Computed values

scalar-relativistic PBE0 predicts that an isolated pair of neutral C and Cl atoms (lowest electronic state found, relative to the separate atoms) (remark: not checked against measurements) has an interatomic potential energy U(r) at r = 0.8 Å of 67.58 eV, an interatomic potential energy U(r) at r = 0.9 Å of 37.48 eV, an interatomic potential energy U(r) at r = 1 Å of 19.21 eV, an interatomic potential energy U(r) at r = 1.1 Å of 8.424 eV, an interatomic potential energy U(r) at r = 1.2 Å of 2.192 eV and an interatomic potential energy U(r) at r = 1.3 Å of -1.301 eV.
r²SCAN-D4/SMD//B3LYP-D4 gives the aqueous cleavage of the Si-O bond of Si(OH)3-OB(OH)3⁻ (a cluster model of borosilicate glass) by water (helped by H3PO4) (3 further explicit waters, etchant at 1 mol/L, associative path) (remark: this method missed its lab check) a ΔG(separated reactants → product complex) at 25 °C of -23.6 kJ/mol.
r²SCAN+rVV10 gives HNMe2 adsorbed on α-cristobalite SiO2(101) with 2.4 OSiMe3 and 2.4 OH per nm² (molecular adsorption, coverage 0.61 nm⁻²) (remark: distant slab atoms move, so it may depend on the cell's size; one of several forms of this termination) a net atoms-in-molecules (Bader) charge on the adsorbate of 0.08 e and a vacuum level shift ΔE_vac due to adsorption of -0.32 eV.
transition-state theory on rev-vdW-DF2//r²SCAN+rVV10 predicts that the reaction HfCp(OMe)3 → Hf(C5H5)(OMe)2* + OMe* (HfCp(OMe)3 = (cyclopentadienyl)trimethoxohafnium) at a full inhibitor layer of (dimethylamino)trimethylsilane (bound by SiMe3(NMe2) → SiC5H14N* + ½ H2; 2.0 per nm²) on pristine W(110) (1.48 nm² supercell, gas pressure 10 Pa) (remark: not checked against measurements; from a constrained structure, not a true saddle; its electronic state is in doubt; the inhibitors move aside, over an unknown barrier; with estimated vibrations) has a log10(k/s⁻¹) from the adsorbed state at 250 °C of -11.3.
scalar-relativistic r²SCAN predicts that an isolated neutral C–F atom pair (best candidate found for the electronic ground state) has a ΔE from the lowest to the next-lowest electronic configuration found at R = 0.7 Å of 0.08 eV.
optB88-vdW//rev-vdW-DF2 predicts that Mo((CH3)3CN)2(N(CH3)2)2 adsorbed on Mo(321) (remark: the same calculation in rev-vdW-DF2 missed its lab check; some starts fell apart, so it may be short-lived) has an E_ad (negative = bound) of -4.67 eV and a formation energy w.r.t. Mo(s) + CH₄(g) + NH₃(g) + H₂(g) of 5.45 eV.
HSE06 on r²SCAN geometries (VASP) gives a substitutional bismuth atom occupying the silicon site at the (0001) stacking fault of type I3 (T2) in elemental silicon (Si) [P6₃/mmc, no. 194] (charge q = +1, vs. the same site in the bulk crystal) (remark: not checked against measurements) an E_seg (hexagonal stacking, 1.2 Å from the fault midplane) of -0.013 eV and an E_site at d = 2.0 Å from the fault center (cubic layer) of 0.053 eV.
scalar-relativistic CCSD(T) predicts that an isolated neutral Pd–Os atom pair (lowest-energy state found, with respect to the isolated atoms) (remark: not checked against measurements; lacks spin-orbit coupling, which matters here) has an interatomic potential energy U(r) at r = 1.1 Å of 152.1 eV, an interatomic potential energy U(r) at r = 1.2 Å of 93.48 eV, an interatomic potential energy U(r) at r = 1.3 Å of 57.43 eV, an interatomic potential energy U(r) at r = 1.4 Å of 35.31 eV, an interatomic potential energy U(r) at r = 1.5 Å of 21.70 eV and an interatomic potential energy U(r) at r = 1.6 Å of 13.02 eV.
rev-vdW-DF2 predicts that an adlayer of atomic Al on Al-terminated RuAl(100) (1.07 nm² cell) (remark: lies above a mixture of thinner and denser layers in rev-vdW-DF2) has a surface work function at 9.3 adsorbates/nm² of 4.19 eV, a mean net charge per adsorbate from Bader analysis, coverage 9.3 per nm² of -0.01 e, a surface work function at 11.2 adsorbates/nm² of 4.16 eV and a mean net charge per adsorbate from Bader analysis, coverage 11.2 per nm² of 0.00 e.
RPBE//rev-vdW-DF2 predicts that F transfer from adsorbed SiFI to the Ni/Si-terminated NiSi(010) surface (unit cell with b < a < c) to give SiI* and F* (remark: a much lower path may exist) has a transition-state energy relative to the adsorbed reactant of 1.05 eV.
RPBE on rescaled rev-vdW-DF2 geometries gives near-surface B diffusion into the Si-terminated C54-TiSi₂(111) slab (axes a < b < c, 1.5 B atoms/nm², from its most stable site up to 2.15 Å deep to that 2.15 to 4.3 Å deep) (remark: not checked against measurements; the clean surface is partly reconstructed) an overall barrier height excluding zero-point energy of 1.36 eV.
r2SCAN meta-GGA gives a Si dangling bond (backed by three Si, a centre of the Pb family) near the interface of SiO₂ on Si(110), model 2 (2.2 angstroms inside the silicon from interface 2) (remark: one site in one model; the same calculation in HSE06 failed its lab check) an effective electron correlation energy, U_eff, of the defect in charge state 0 of 0.63 eV.
ωB97M-V/SMD//B3LYP-D4 gives the aqueous cleavage of the Si-N bond of Si(OH)3-N(SiH3)2 (a cluster model of silicon nitride) by water (helped by HF) (3 further explicit waters, etchant at 1 mol/L, associative path) (remark: this method missed its lab check; ωB97M-V's Si-N barriers are far below those from measured etch rates) an activation free energy at 25 °C (largest rise from the reactants or any earlier minimum) of 80.5 kJ/mol, a log10 of the reaction rate per bond in 1/s from the Eyring equation at 25 °C with 1 M etchant of -1.3 and a dilute-limit log k at 25 °C (k = second-order Eyring rate constant per bond in M⁻¹ s⁻¹) of -1.3.
PBE0-D3(BJ) predicts that the gas-phase reaction As(NiPr2)3 → AsH(NiPr2)2 + iPrN=CMe2 (remark: not checked against measurements) has a ΔH(298 K) of reaction of 55.6 kJ/mol and an entropy change of the reaction at 298 K and 1 bar of 242 J/(mol K).
rev-vdW-DF2 gives CH on CH-precovered Ir(111) (precoverage 5.8 nm⁻²) (periodic surface cell of 1.03 square nanometres) (remark: this method missed its lab check on clean surfaces) a formation energy relative to CH₄(g) and H₂(g) of 0.82 eV and a shift in adsorption energy vs. the clean surface (positive if weaker) of 0.41 eV.
r²SCAN+rVV10 gives SiCl₄ on amorphous HfO₂ with 6.7 OH/nm² (coverage 0.84 per nm², reacted: split into SiCl3 (on O) and Cl (on Hf), 1 Si-Cl bond opened) (remark: not checked against measurements; one small patch, and a learned potential made the glass; other products may be lower) an energy of reactive adsorption from the gas phase, negative for exothermic adsorption of -2.05 eV.
HSE06 hybrid DFT predicts that In_Si in 4H-carborundum (4H polytype, charge 0, spin 1/2, on the hexagonal site of Si, about C1 symmetry, nucleus: In with 4 C at 2.10 to 2.18 Å, part of the defect, 2.18 Å from the atom with the most spin) (remark: the isotropic part lacks core polarization) has a smallest-magnitude principal value of the ¹¹⁵In hyperfine tensor of -167 MHz, an indium-115 hyperfine tensor eigenvalue with the second-largest absolute value of -372 MHz and a largest-magnitude principal value of the ¹¹⁵In hyperfine tensor of -375 MHz.
r2SCAN meta-GGA predicts that an O atom (bonded to 1 In, 1 Ga and 1 Zn; to 2 In, 1 Ga and 1 Zn without the defect; 2.64 Å from the defect) at an O vacancy holding one H (charge +1; as H on metal; the missing O was bonded to 2 In and 1 Zn; nearest metals In at 2.0 Å, In at 2.2 Å, Zn at 2.6 Å, Ga at 3.4 Å and Ga at 3.6 Å) in InGaZnO₄ with an amorphous structure (remark: not checked against measurements; a learned potential made the glass; includes a lasting rearrangement of the glass; without the cell's charged background, about 0.2 eV higher per unit of positive charge; with the core hole its sign may differ) has an initial-state O 1s core-level shift (CLS) from the mean O binding energy in the defect-free film of 0.12 eV and an O 1s binding energy shift in the initial-state approximation, relative to the same atom without the defect of -0.04 eV.
r²SCAN+rVV10 gives the reaction N-H* + SiH3(NSi2H6) → N-SiH2(NSi2H6)* + H2 (first ligand exchange) on (0001) surface of β-Si₃N₄ covered by 6.0 NH₂ and 6.0 NH per nm² (1.50 nm² simulation cell) (remark: not checked against measurements) an E_ads before reaction (negative = bound) of -0.48 eV, a reaction energy from separated reactants to separated products of -0.78 eV, a reaction energy from separated reactants to separated products, best site found of -0.97 eV and an E(adsorbed products) − E(separated reactants), before desorption of -0.69 eV.
DD-RSH-CAM gives Fe_Mg in periclase (magnesium monoxide) (remark: less sure for a partly filled d or f shell; the host's gap may be too wide; this method missed its lab check) a (+2/+1) CTL above the VBM of 0.43 eV, a (+2/+1) CTL below the CBM of 8.10 eV, a (+1/0) CTL above the VBM of 4.69 eV, a (+1/0) CTL below the CBM of 3.83 eV, a (0/-1) CTL above the VBM of 8.37 eV and a (0/-1) CTL below the CBM of 0.16 eV. Experiment gives MgO (Fm-3m) a defect level below the conduction band of 3.31 eV (for Fe, donor, Fe2+ to Fe3+ on Mg site, thermal ionisation, bulk) and a defect level below the conduction band of 3.31 eV (for Fe, donor, Fe2+/Fe3+ on Mg site, thermal ionisation, bulk).
r2SCAN meta-GGA gives the Ca vacancy on the Ca/Si-terminated (001) surface of CrB-type CaSi (ideal bulk-truncated surface) (remark: this method missed its lab check on pure metals' adatoms; its lowest form is Si vacancy plus Si on Ca's site; this ideal face wouldn't be stable in equilibrium; uses lower magnetic states in which it wasn't relaxed) an activation energy for migration along [100] of 1.49 eV and a migration barrier along [100] relative to the lowest metastable state on the path of 0.85 eV.
r2SCAN meta-GGA predicts that In on Ga's site in zinc-blende GaAs [F-43m] has a Q_Bader(In), q = 0 of 0.82 e.
transition-state theory on ωB97M-V//r²SCAN+rVV10 predicts that the reaction N-H* + Ru(tmm)(CO)3 → N-Ru(CO)3(tmm·H)* (Ru(tmm)(CO)3 = tricarbonyl(trimethylenemethane)ruthenium) on amorphous Si₂N₂O with surface coverages of 1.7 nm⁻² for NH₂, 3.4 nm⁻² for OH and 3.4 nm⁻² for NH (1.18 nm² supercell, gas pressure 10 Pa) (remark: r2SCAN+rVV10 missed its lab check on sticking probabilities; a lower path may exist; its edge-sharing tetrahedra may be unusually reactive; one patch of a glass that a learned potential made; the slab has a lower form; with estimated vibrations) has a log10(k/s⁻¹) from the adsorbed state at 250 °C of -3.6.
LAK on r²SCAN geometries predicts that a Ga atom (bonded to 4 O; 3.87 Å from the defect) at an O vacancy holding one H (charge +1; as H on metal; the missing O was bonded to 3 Ga; nearest metals Ga at 1.7 Å, Ga at 1.8 Å, Ga at 2.2 Å, Ga at 3.5 Å and Ga at 3.5 Å) in amorphous Ga-Zn oxide (Ga:Zn = 5:1) (remark: such values missed their lab check; a learned potential made the glass) has a NQCC C_Q for Ga-71 of 23.7 MHz.